First-principles data

## CdHg3ZnSe5 (Imm2)
rMS-RPBEl results
remark: doubtful: it includes the strain energy of another functional's geometry
energy of formation: -0.3 eV per atom

## Br₂Cl₂MgTl₂ (#139)
DFT-PBEsol results
hole mass (harmonic mean over directions): 0.764 m_e
shear modulus (Hill average): 9.92 GPa
Young's modulus (Hill average): 26.52 GPa
elastic constant C11: 50.75 GPa
elastic constant C12: 16.16 GPa

## CuF₆Zr (#148)
DFT-r2SCAN results
net moment: 0.1 μB per atom

## HLa₂LiO₃ (#71)
SevenNet-l3i5 (machine-learned potential) results
energy of formation: -2.6 eV per atom

## Fe₃Si₂W (#123), under an applied pressure of 3 GPa
SCAN+rVV10 results
calculated band gap: 0.0 eV

## O₄S₃Sn₄Te (#107)
rev-vdW-DF2 results
reflectance at 589 nm: 54.30 %
refractive index at 589 nm: 2.179
extinction coefficient at 589 nm: 2.994
refractive index at 193 nm: 2.044
extinction coefficient at 193 nm: 1.847

## SSeTe₂Ti₂ (#160), keeping the Mo₂SSeTe₂ lattice
r2SCAN+D3(BJ) results
calculated band gap: 0.0 eV

## FePd₃Ti₄ (#123)
DFT-PBEsol results
energy of formation: -0.5 eV per atom

## Al₂CuTi₂ (#160), -1% uniaxial strain parallel to [0001]
DFT-r2SCAN results
mean transverse strain: 0.222 %

## SrCoCuZn (R3m)
HSE12s results
net moment: 0.5 μB per atom

## BaH₅RhSr (#44), +2.4% uniaxial strain parallel to [100]
DFT-HSE06 results
longest distance from Rh to its first shell of neighbours: 1.804 Å
mean transverse strain: -0.623 %

## Ta4Pt5Pd (P4/mmm)
PET-MAD-S 1.6 (machine-learned potential) results
remark: without LO-TO splitting
top optical phonon: 200 cm⁻¹

## MoO₆TaV₂ (#146), -0.8% (0001) biaxial strain
DFT-r2SCAN results
remark: doubtful
strain normal to the (0001) plane: 1.052 %

## S₄Ta₂Te₂W (#156)
r2SCAN+D3(BJ) results
volume: 22 Å³ per atom

## Se₆SnZr₂ (#12)
DFT-HSE06 results
remark: doubtful: it includes the strain energy of another functional's geometry
energy of formation: -1.1 eV per atom

## Cu3Ge (P63/mmc)
DFT (LDA) results
remark: doubtful: it includes the strain energy of another functional's geometry
energy of formation: 0.0 eV per atom